| Compound | Space group | Case | Functional | Seebeck coefficient S at T = 900 K and doping concentration 1e+18 cm⁻³ [uV/K] | Seebeck coefficient S at T = 900 K and doping concentration 1e+19 cm⁻³ [uV/K] | Seebeck coefficient S at T = 900 K and doping concentration 1e+20 cm⁻³ [uV/K] | Seebeck coefficient S at T = 900 K and doping concentration 1e+21 cm⁻³ [uV/K] |
|---|---|---|---|---|---|---|---|
| AlB2-type HfB2 | P6/mmm | electrons in the conduction band | HSE06 + spin-orbit coupling | -29 | -29 | -29 | -25 |
| Ag2SnSe2S | Cmc21 | hole-type charge carriers | HSE06 + spin-orbit coupling | 144 | 524 | 339 | 153 |